SevenNet-l3i5 (machine-learned potential) gives MnFe2Pt4Ni5 [Pmm2] (+2% biaxial strain in the (100) plane) a volume of 13.1 Å³/atom.
GGA-PBE gives an ultrathin sheet of molybdenum trisulfide (MoS3) (uniaxially strained by +1.5% along a shortest lattice vector, transverse dimensions unchanged) (remark: doubtful: the cells may differ in a second way, such as a distortion that only some of them made, so their differences needn't come from the stated change) an electron affinity of 5.41 eV.
GGA-PBE predicts that Hf2HF [P-4m2] (at p = 6 GPa) has a density of states within about 0.2 eV of the Fermi level of 0.477 states/eV per atom and a mean Fermi velocity of 3.576 10⁵ m/s.
r²SCAN predicts that Nb4C3Si [P63/mmc] (-2% uniaxial strain along [0001]) has a volume of 12.5 Å³/atom.
GGA-PBE predicts that ordered InP0.2As0.8 [R3m] has a volume of 29.0 Å³/atom.
r²SCAN gives CoPdNi2Ge4 [Pm] (remark: doubtful: it includes the strain energy of another functional's geometry) a formation energy of -0.26 eV/atom.
GGA-PBEsol gives Ba2ZrTiO6 [Fm-3m] (+1.6% biaxial strain parallel to (110)) a mean electronic relative permittivity of 5.703 and a long-wavelength refractive index (mean over directions) of 2.388.
EAM (force field) predicts that TaTiWMo [Pmmn] (ε_[100] = +3%, uniaxial) has a volume of 16.9 Å³/atom.